Simulation summary

## CaMgAgGa (F-43m)
r2SCAN results
density of states within about 0.2 eV of the Fermi level: 0.445 states/eV per atom
mean Fermi velocity: 7.598 10⁵ m/s

## Hf2Ge(100) slab (I4/mcm, #140), 9.8 Å film
r2SCAN results
density of states within about 0.2 eV of the Fermi level: 0.636 states/eV per atom

## CaCo2Si2, (100) film, about 10 Å thick, with Zn for the outermost Co
HISS results
density of states within about 0.2 eV of the Fermi level: 0.342 states/eV per atom

## BaIr2Sn2, film, in (010) orientation,, about 12 Å thick (on the ordered crystal's own axes)
LDA results
density of states within about 0.2 eV of the Fermi level: 0.541 states/eV per atom

## Pd3AuCu(001) slab (C2/c, #15), 4.5 Å film
BLYP results
density of states within about 0.2 eV of the Fermi level: 1.514 states/eV per atom

## SrInN(100) slab (P4/nmm, #129), 9.6 Å film
PBEsol results
remark: doubtful
density of states within about 0.2 eV of the Fermi level: 0.259 states/eV per atom

## Hf2GaC (P6_3/mmc, #194)
BEEF-vdW results
density of states within about 0.2 eV of the Fermi level: 0.299 states/eV per atom

## YIr2P2 (P4/nmm, #129)
HSE06 results
density of states within about 0.2 eV of the Fermi level: 0.265 states/eV per atom

## CrFeCo2(100) slab (I-4m2, #119), 3.5 Å film
PBEsol results
density of states within about 0.2 eV of the Fermi level: 1.427 states/eV per atom
spin polarisation near the Fermi level: 1.42 %
largest spin moment on one atom: 3.274 μB

## NiSe(110) slab (P4_2/mnm, #136), 9.1 Å film
PBEsol results
density of states within about 0.2 eV of the Fermi level: 0.868 states/eV per atom

## SrRhGe3 (I4mm), (100) surface, 8.8 Å film
HISS results
density of states within about 0.2 eV of the Fermi level: 0.440 states/eV per atom

## TaMo, (001) film, about 11 Å thick ({110} on the underlying cubic axes)
WC results
density of states within about 0.2 eV of the Fermi level: 0.757 states/eV per atom